| formula | symmetry | case | method | remark | surface energy γ [J/m^2] |
|---|---|---|---|---|---|
| Fe₂Co₅ | C2/m | (1 0 0) slab, slab thickness = 12.2 Å | PET-OMat-S (machine-learned potential) | - | 2.36 |
| CdSiNSb | P3m1 | (112̄0) slab, slab thickness = 5.9 Å | GGA-PBEsol | doubtful: it includes the strain energy of another functional's geometry | 0.49 |
| In₅P₂As₃ | R3m | (112̄0) slab, slab thickness = 8.6 Å | rVV10 | doubtful: it includes the strain energy of another functional's geometry | 0.64 |
| L12-ordered Fe₃Pt | - | (1 1 1) slab, slab thickness = 6.4 Å | MACE-MPA-0 (machine-learned potential) | - | 1.78 |
| barium silicide | P6/mmm | (112̄0) slab, slab thickness = 8.2 Å | r2SCAN+SOC | doubtful: it includes the strain energy of another functional's geometry | 0.35 |
| TiTaRu2 | P4/mmm | (110) surface, 6.5 Å film | PET-OMat-S (machine-learned potential) | - | 2.29 |
| CrFeRh₂ | Pmmm | (1 1 0) slab, slab thickness = 4.2 Å | MACE-MPA-0 (machine-learned potential) | - | 1.79 |
| hexagonal tantalum disilicide | - | (0001) slab, slab thickness = 8.8 Å | LDA | doubtful: it includes the strain energy of another functional's geometry | 2.82 |